Q: What does r2SCAN + Landauer transport give for the junction with 2 atomic layers of NaCl-type TiN(001) sandwiched between bcc W(110) electrodes (bottom-to-top order, 15:12:15 commensurate interface supercell (surface cells per layer), max. strain 2.2%, layer-to-layer twist of close-packed rows 8°, then 8°) (remark: this method missed its lab check on sharp joins of pure metals; an idealized interface)?
A: The ASR (area-specific resistance) is 2.21 fΩ m², the mean electron reflection probability is 63.8 % and the Landauer conductance per unit cross-sectional area is 0.2889 ×10¹⁵ S/m².

Q: What does r2SCAN meta-GGA give for a stack of amorphous HfO2 and amorphous SiO2 between TiN(001) electrodes with 1.7 more O per nm² (interface 1 (with the amorphous HfO2)) (remark: one small model of the interface; the same calculation in HSE06 failed its lab check)?
A: The barrier for electron emission from the metal Fermi level to the oxide conduction band edge is 1.10 eV.

Q: What does a collision-limit estimate on PBE0-D3(BJ) give for the gas-phase reaction SnF4 → SnF3 + F (remark: not checked against measurements)?
A: The log10 of the upper limit to the high-pressure-limit rate constant (s⁻¹) at 200 °C is -29.5, the log10 of the upper limit to the high-pressure-limit rate constant (s⁻¹) at 300 °C is -21.3 and the log10 of the upper limit to the high-pressure-limit rate constant (s⁻¹) at 400 °C is -15.5.

Q: What does harmonic transition-state theory on rev-vdW-DF2 give for the reaction SiH4* → SiH3* + H* on Si-terminated PtSi(011) (axes b < a < c) (remark: this method missed its lab check on barriers)?
A: The log10(k_1/s⁻¹), forward step, T = 200 °C is 7.7, the log10(k_1/s⁻¹), forward step, T = 300 °C is 8.3, the log10(k_1/s⁻¹), forward step, T = 400 °C is 8.8, the log10 k_b (s⁻¹ per site, unit coverages) at 300 °C is -1.8 and the common logarithm of the reaction probability per molecule striking the surface from the gas at 300 °C is -3.6.

Task: estimate the HSE06 ΔSCF on r2SCAN geometries result for Ge on Ga's site next to P on N's site in wurtzite GaN (P63mc) (charge +1, atom: N with 1 Ge at 1.88 Å and 3 Ga at 1.96 to 2.00 Å, 1.9 Å from the defect) (remark: such values missed their lab check).
Answer: ΔBE(N 1s) vs. defect-free bulk 0.92 eV

Q: What does transition-state theory on r2SCAN+rVV10 give for the reaction O-H* + AlCl3 → O-AlCl2* + HCl (first ligand exchange) on α-phase Al2O3(0001) surface after hydroxylation, with an areal density of bridging OH of 15.3 nm⁻² (1.37 nm² surface cell) (remark: this method missed its lab check on barriers; the products lie above the transition state)?
A: The base-10 logarithm of the rate constant (s⁻¹) at 100 °C, with the adsorbed state as the initial state is -0.2, the base-10 logarithm of the rate constant (s⁻¹) at 200 °C, with the adsorbed state as the initial state is 2.6, the base-10 logarithm of the rate constant (s⁻¹) at 300 °C, with the adsorbed state as the initial state is 4.5 and the base-10 logarithm of the rate constant (s⁻¹) at 400 °C, with the adsorbed state as the initial state is 5.8.

Q: What does rev-vdW-DF2 give for an ordered monolayer of the thiol C12H26S (R-SH → RS* + ½ H2, R = dodecyl) on clean Ru(0001) (4.54 molecules/nm², 2 per cell) (remark: this kind of calculation missed its lab check; such changes were mostly too negative)?
A: The work function shift relative to the uncoated surface is -2.02 eV.

Q: What does PBEsol (partly with r2SCAN force constants) + T-matrix and Boltzmann transport give for As replacing Mg (AsMg) in MgO (magnesium monoxide) (q = +3, n_def = 1 × 10²⁰ cm⁻³, no scattering by free carriers) (remark: the same calculation in r2SCAN missed its lab check on dopants that give free carriers; the defect's scattering is probably a little low)?
A: The mean phonon-defect scattering rate τ⁻¹ at a frequency of 2 THz is 1.2 ns⁻¹, the mean phonon-defect scattering rate τ⁻¹ at a frequency of 3 THz is 6.8 ns⁻¹, the mean phonon-defect scattering rate τ⁻¹ at a frequency of 4 THz is 38 ns⁻¹, the mean phonon-defect scattering rate τ⁻¹ at a frequency of 6 THz is 190 ns⁻¹, the mean phonon-defect scattering rate τ⁻¹ at a frequency of 8 THz is 140 ns⁻¹ and the mean phonon-defect scattering rate τ⁻¹ at a frequency of 12 THz is 210 ns⁻¹.

Task: estimate the scalar-relativistic ωB97M-V result for an isolated Co⁰–La⁰ atom pair (head-on approach along the lowest potential curve found, at the stated c.m. energy) (remark: not checked against measurements).
Answer: r_min at 1000 eV 0.629 Å and r_min at 3000 eV 0.4519 Å

Task: estimate the B3LYP-D4/C-PCM result for the second transition state in the aqueous cleavage of the Si-O bond of Si(OH)3-OHf(OH)3 (a cluster model of a silicate of Hf) by F⁻ (3 further explicit waters, etchant at 1 mol/L, associative path; at this point: Si-O breaks).
Answer: Si–O distance to the leaving group 2.235 Å and imaginary frequency magnitude 170 1/cm

Q: What does r2SCAN with spin–orbit coupling + Boltzmann transport give for LuPdIn (P-62m, #189) (remark: the same calculation in r2SCAN missed its lab check)?
A: The phonon-limited electron mean free path at 295 K along the a axis, calculated as ρλ divided by the phonon-limited resistivity is 4.09 nm, the c-axis electron mean free path at 295 K, ρλ/ρ_ph is 3.53 nm, the electron mean free path along [100], weighted by contribution to the current, at 295 K is 5.38 nm and the c-axis electron mean free path at 295 K (current-weighted average) is 4.16 nm.

Q: What does PBEsol + non-self-consistent spin-orbit coupling on rescaled r2SCAN geometries give for IrAl (Pm-3m, #221) (remark: not checked against measurements)?
A: The bulk ballistic conductance per unit area along [1-10] at room temperature is 0.307 ×10¹⁵ S/m².

Q: What does PBE0-D3(BJ)//ωB97X-D3(BJ) give for the exchange reaction SiCl4(g) + BH3(g) → SiHCl3(g) + BH2Cl(g) (remark: not checked against measurements)?
A: The 298 K reaction enthalpy is -15.5 kJ mol⁻¹.

Q: What does r2SCAN+rVV10 give for one Ti atom on a free-standing pristine TiS2 monolayer with the octahedral 1T structure (at the saddle point for penetration through the sheet)?
A: The ΔE_def(sheet) is 4.27 eV.

Q: What does transition-state theory on ωB97M-V//r2SCAN+rVV10 give for tris(dimethylamino)(methyl)silane adsorbed on amorphous Si3N4 surface with 4.3 NH2 nm⁻² and 4.3 NH nm⁻² (1.16 nm² supercell) (remark: not checked against measurements; one patch of a glass that a learned potential made; the slab has a lower form)?
A: The activation energy for molecular desorption from the Arrhenius equation at 250 °C is 0.77 eV, the lg(k_des/s⁻¹), molecular desorption, T = 150 °C is 9.2, the lg(k_des/s⁻¹), molecular desorption, T = 250 °C is 11.0, the lg(k_des/s⁻¹), molecular desorption, T = 350 °C is 12.2 and the lg(k_des/s⁻¹), molecular desorption, T = 450 °C is 13.0.

Q: What does ωB97M-V/SMD//B3LYP-D4 give for the first transition state in the aqueous cleavage of the Si-O bond of Si(OH)3-OAl(OH)2(H2O) (a cluster model of a silicate of Al) by water (3 further explicit waters, in pure water, associative path; at this point: Si-O forms and H transfer)?
A: The Wiberg bond index of the Si–O bond to the leaving group is 0.54, the net atomic charge of the silicon centre from intrinsic atomic orbitals is 1.91 e, the leaving-oxygen IAO charge is -0.88 e and the Wiberg index for the partially formed Si-O bond is 0.20.

Task: estimate the r2SCAN meta-GGA result for 3C-SiC (F-43m) with P on 0.926% of the Si sites (4.5×10²⁰ cm⁻³) (periodic array of neutral dopants, at the undoped r2SCAN lattice, no spin-orbit coupling) (remark: not checked against measurements).
Answer: number of conduction-band electrons per donor 1

Q: What does PBE0-D3(BJ) on r2SCAN+rVV10 geometries give for the reaction Si-C + HBr → Si-Br + H-C of one molecule with one Si-C bond in a-SiCN:H (39 at.% H, Si36N22C28H54) (one bond chosen for a low TS, 1.92 Å long, coordination 2 N + 2 C at the attacked Si and 1 H + 3 Si at the leaving C, angles to the bond at that C 93°, 102°, 146°) (remark: the glass is a bond-switching model; the highest of 2 saddles)?
A: The calculated Γ-point band gap of the cell at the transition state is 5.65 eV.

Task: estimate the LAK on r2SCAN geometries result for an O atom (bonded to 2 In and 1 Zn at 1.95 to 2.21 Å) in a-InGaZnO4 (low density, 5.53 g/cc) (quenched structure 7, no defects) (remark: such values missed their lab check; a learned potential made the glass).
Answer: electric quadrupole coupling constant C_Q of the O-17 nucleus 3.83 MHz

Q: What does GGA-PBEsol give for anatase TiO2 with 4 Al for Ti and 4 Ta for Ti in 8 formula units (lowest arrangement found, stress-free, space group P2/c, the ideal anatase cell's axes a ≤ b) (remark: not checked against measurements)?
A: The cell length a is 3.771 Å, the b-axis lattice constant is 3.771 Å, the c-axis lattice constant is 9.640 Å, the cell volume divided by the number of formula units is 34.28 Å^3 and the largest departure of a unit-cell angle from 90° is 0.1 °.

Q: What does HSE06 on r2SCAN geometries give for a Ga atom (bonded to 4 O; 2.51 Å from the defect) at interstitial H (charge -1; as a hydroxyl; nearest metals Ga at 2.5 Å, Zn at 2.5 Å, Ga at 2.6 Å, In at 3.0 Å and Zn at 3.4 Å) in amorphous In-Ga-Zn oxide (In:Ga:Zn = 1:3:2) (remark: such values missed their lab check; a learned potential made the glass; metals trap two of the electrons, and in HSE06 such forms are almost never as stable as charge +1)?
A: The C_Q (e²qQ/h) of ⁷¹Ga is 26.0 MHz.

Task: estimate the ωB97M-V//ωB97X-D3(BJ) result for the gas-phase dissociation C3F8⁺ → i-C3F7 + F⁺ (parent molecule: octafluoropropane) (remark: not checked against measurements).
Answer: ΔE of dissociation at 0 K 10.23 eV

Task: estimate the r2SCAN meta-GGA result for F on O's site next to a vacancy of Si in α-quartz SiO2 (P3221) (charge 0, C1 symmetry, local vibrational mode: the highest of 2, mainly a stretch of O-O, in a phonon gap) (remark: its lab check passed, but had no case like this).
Answer: harmonic wavenumber shift Δν on substituting ¹⁸O for ¹⁶O at the defect's oxygen site -16.0 1/cm and harmonic mode shift Δν upon ¹⁸O labeling of one ¹⁶O site 1.48 Å away from the defect O -23.9 1/cm

Task: estimate the optB88-vdW//rev-vdW-DF2 result for the reaction Al(N(CH3)2)2(dmap)* → Al(N(CH3)2)(dmap)* + N(CH3)2* on Al/Ni-terminated NiAl(110) (dmap: 1-dimethylamino-2-propoxide) (remark: the same calculation in rev-vdW-DF2 missed its lab check).
Answer: activation energy (E_a) relative to the adsorbed reactant state 0.52 eV and saddle-point energy with respect to the gaseous reactant -2.15 eV

Q: What does rev-vdW-DF2//r2SCAN+rVV10 give for MeOH adsorbed on a free monolayer of WSe2 (coverage 0.66 per nm², intact) (remark: not checked against measurements)?
A: The binding energy to the surface (negative if bound) is -0.20 eV.

Task: estimate the r2SCAN+rVV10 result for antipolar orthorhombic (Pbca) HfO2 with Sm on 12.5% of the cation sites and compensating vacancies on 3.12% of the O sites (stress-free, one quasi-random Hf28Sm4O62 cell).
Answer: average Bader charge of Sm 2.21 e, average Bader charge of Hf 2.72 e and average Bader charge of O -1.37 e

Q: What does ωB97M-V//r2SCAN+rVV10 give for EtSH adsorbed on 4H-SiC(0001), with one OH on each top Si atom (molecularly adsorbed at 1.02 per nm²) (remark: not checked against measurements; an idealized termination)?
A: The binding energy to the surface (negative if bound) is -0.39 eV.

Task: estimate the DD-RSH-CAM result for a F interstitial defect (F_i) in magnesium aluminium oxide spinel (Fd-3m, #227) (remark: the guest may have taken a host atom's site).
Answer: shortest F–Al separation, defect charge +1 1.91 Å

Task: estimate the ωB97M-V/SMD//B3LYP-D4 with 12 explicit outer waters plus a DLPNO-CCSD(T) correction found without them result for H⁺ release from C3H4N2 forming C3H3N2⁻ in aqueous medium (ligand, in any protonation state: pyrazole) (remark: the method's mean absolute error on like measurements is 1.0 log units).
Answer: dissociation constant (pKa, 25 °C) 13.2

Q: What does transition-state theory on rev-vdW-DF2//r2SCAN+rVV10 give for the etch step *IrBr2 + *Br → IrBr3(g) (the Ir is an adatom, and takes Br from the terrace) on Ir(111) whose terrace holds 1.0 Br atoms per nm² (1.02 nm² surface cell) (remark: not checked against measurements; a higher saddle may lie on the way; the products lie above the transition state)?
A: The log10[k(25 °C)/s⁻¹] for crossing the barrier is 9.5, the log10[k(250 °C)/s⁻¹] for crossing the barrier is 11.0 and the log10[k(600 °C)/s⁻¹] for crossing the barrier is 11.7.

Task: estimate the rev-vdW-DF2 result for the surface step ScHBr2* + H* → ScBr2* + H2* on the Al/Sc-terminated (111) face of Al3Sc (remark: this method missed its lab check; the saddle is only one stage's, and another may be higher; DFT didn't follow the whole path).
Answer: E_a relative to separately adsorbed reactants 0.86 eV

Task: estimate the r2SCAN+rVV10 result for Tm-doped polar orthorhombic ZrO2 (Pca2₁) with Tm on 18.8% of cation sites and charge-compensating vacancies on 4.69% of O sites (at zero stress, single quasirandom Zr26Tm6O61 supercell without domain walls, tensor axes: 1 long axis, 3 along P (P = 0 in fluorite)) (remark: not checked against measurements; the polar phase is strongly distorted).
Answer: second-order elastic constant C11 322 GPa, second-order elastic constant C22 393 GPa, second-order elastic constant C33 373 GPa, second-order elastic constant C23 131 GPa, second-order elastic constant C13 93 GPa and second-order elastic constant C12 129 GPa